Task: estimate the r²SCAN result for an O atom (bonded to 1 In, 1 Ga and 1 Zn; 3.81 Å from the defect) at an O vacancy holding two H (charge +2; as one H on metal and a hydroxyl; the missing O was bonded to 2 In, 1 Ga and 1 Zn; nearest metals Ga at 1.9 Å, Zn at 2.1 Å, In at 2.3 Å, In at 2.5 Å and Zn at 3.3 Å) in amorphous InGaZnO4 (cooled at 3 K/ps) (remark: not checked against measurements; a learned potential made the glass; without the cell's charged background, about 0.2 eV higher per unit of positive charge; with the core hole its sign may differ).
Answer: initial-state contribution to the O 1s binding energy shift from the average over O atoms in the defect-free film 0.21 eV and initial-state chemical shift of the O 1s XPS binding energy from the same atom's defect-free value 0.10 eV